DFT (r2SCAN) predicts that Al$_{2}$NP (Pmc2$_{1}$) (-1% biaxial strain in the (010) plane) has a mean atomic volume of 14.5 Å3/atom.
PET-MAD-S 1.6+D3(BJ) (machine-learned potential) gives BiAs$_{3}$S$_{6}$ (P2$_{1}$/m) a mean atomic volume of 22.7 Å3/atom.
TM predicts that AuCa$_{2}$Si (Fm$\bar{3}$m) has a mean atomic volume of 22.7 Å3/atom.
rMS-RPBEl gives HfY$_{3}$Mg$_{2}$ (P4/mmm) an E$_{form}$ of 0.00 eV per atom.
PET-MAD-S 1.6 (machine-learned potential) gives TaRh (P4/mmm) a bulk modulus K of 215 GPa.
PET-OMAD-S (machine-learned potential) gives ScLuSi$_{2}$O$_{7}$ (C2) a mean atomic volume of 12.0 Å3/atom.
PET-OMAD-S (machine-learned potential) predicts that TaRuN (P4/nmm) has a mean atomic volume of 11.8 Å3/atom.
SCAN gives CdKSbCl$_{6}$ (P312) (remark: doubtful) a hole effective mass (harmonic mean over directions) of 5.599 m₀.
DFT (LDA) predicts that SnGe$_{3}$ (P3m1) (-3% uniaxial strain along [11-20]) has a density of states N(E) averaged over approximately E$_{F}$ ± 0.2 eV of 0.106 states/eV per atom, an energy difference ΔE with respect to the unstrained lattice of 7.202 meV/atom and a uniaxial stress σ (positive in tension) of -3.040 GPa.
DFT (LDA) gives CuRh$_{2}$Ta (P4/mmm) a density of states N(E) averaged over approximately E$_{F}$ ± 0.2 eV of 0.168 states/eV per atom and an average Fermi velocity of 5.640 10⁵ m/s.
optB88-vdW predicts that InGeSb2 (R-3m) (remark: without LO-TO splitting) has a highest Γ-point phonon frequency of 125 cm^-1.
DFT (r2SCAN) predicts that BiZnK$_{2}$Cs$_{2}$P (R3m) has a CBM effective mass of 0.26 m₀.
SevenNet-0 (machine-learned potential) predicts that Ba2IrNiO6 (Fm-3m) has a bulk modulus K of 113 GPa.
HISS gives Mn$_{2}$SrBa$_{2}$O$_{8}$ (R$\bar{3}$m) a hole effective mass (harmonic mean over directions) of 3.632 m₀, a Voigt–Reuss–Hill shear modulus of 35.44 GPa, an E$_{Hill}$ of 93.15 GPa, an elastic stiffness constant C$_{11}$ of 120.7 GPa, an elastic stiffness constant C$_{12}$ of 59.67 GPa and an elastic stiffness constant C$_{13}$ of 57.71 GPa.
DFT (PBEsol) predicts that RuLuRbH$_{6}$ (F$\bar{4}$3m) has a mean atomic volume of 10.9 Å3/atom.
DFT (PBEsol) predicts that NaRbGe$_{2}$H$_{6}$ (Pm) has a hole effective mass (harmonic mean over directions) of 1.243 m₀, a Voigt–Reuss–Hill shear modulus of 6.82 GPa, an E$_{Hill}$ of 16.28 GPa, a VRH Poisson's ratio of 0.194 and a longitudinal sound speed in the polycrystalline material of 2.579 km/s.
EAM (force field) predicts that CuPt$_{2}$Ta (Pmmm) has a Voigt–Reuss–Hill shear modulus of 42.10 GPa, an E$_{Hill}$ of 118.2 GPa, a VRH Poisson's ratio of 0.404, a longitudinal sound speed in the polycrystalline material of 3.811 km/s, a S-wave velocity of the polycrystalline material of 1.528 km/s and an elastic Debye temperature θ$_{D}$ of 210.8 K.
DFT (r2SCAN) gives Cd2STe (R-3m) (at 2 GPa) a density of states N(E) averaged over approximately E$_{F}$ ± 0.2 eV of 0.197 states/eV per atom and an average Fermi velocity of 4.790 10⁵ m/s.
MACE-MPA-0 (machine-learned potential) gives TlNa$_{2}$PO$_{4}$ (I$\bar{4}$2m) (remark: doubtful: the cell is unstable against strain in DFT) a bulk modulus K of 48 GPa.
PET-OMAD-S (machine-learned potential) predicts that Ga$_{4}$InCuTe$_{8}$ (P$\bar{4}$2m) (remark: without LO-TO splitting) has a highest Γ-point phonon frequency of 227 cm^-1.
DFT (PBEsol) predicts that Au$_{2}$K$_{6}$Se$_{3}$S (R3) (remark: doubtful) has a hole effective mass (harmonic mean over directions) of 2.584 m₀.
DFT (r2SCAN) predicts that In$_{2}$AlY$_{3}$O$_{9}$ (Cc) has a CBM effective mass of 0.43 m₀.
r2SCAN+D3(BJ) gives silicon monophosphide (C2/m) (+1.5% uniaxial strain along [010]) a unit cell dimension a of 15.57 Å, a b of 3.571 Å, a c lattice constant of 9.283 Å, a D$_{calc}$ of 2.386 g/cc, an avg. NN distance r$_{NN}$ of 2.264 Å and a distance from phosphorus to the closest atom in its first coordination shell of 2.253 Å. Experimentally, unstrained SiP (Cmc21) has a density of 2.4 g/cm³ (powder).
DFT (r2SCAN) predicts that LaYCu2S4 (P-3m1) has a unit cell dimension a of 4.252 Å, a c lattice constant of 14.07 Å, a D$_{calc}$ of 3.642 g/cc, an avg. NN distance r$_{NN}$ of 2.291 Å, a distance from yttrium to the closest atom in its first coordination shell of 2.788 Å and a first-shell Y bond distance (max.) of 2.788 Å.